Compound & System & Functional & Remark & log10(equilibrium coverage) of the molecularly adsorbed species at 250 °C, as a fraction of sites and with reactions neglected \\
\hline
a-SiO2 (4.1 OH/nm²) & WCl5 adsorbed, supercell area 1.45 nm², p_gas = 10 Pa & transition-state theory on r2SCAN+rVV10 & not checked against measurements; one patch of a glass that a learned potential made; the slab has a lower form & -3.5 \\
amorphous Si3N4 surface with 4.3 NH2 nm⁻² and 4.3 NH nm⁻² & Mo(CO)6 adsorbed on a full inhibitor layer of 2,2,6,6-tetramethyl-3,5-heptanedione (enol) (bound by Hthd + NH2* → C11H19O2* + NH3; 1.7 per nm²), less one molecule per cell,, supercell area 1.16 nm², p_gas = 10 Pa & transition-state theory on HSE06-D3(BJ)//r2SCAN+rVV10 & not checked against measurements; one patch of a glass that a learned potential made; the reference layer relaxed to a lower form; the slab has a lower form; with estimated vibrations & -6.1 \\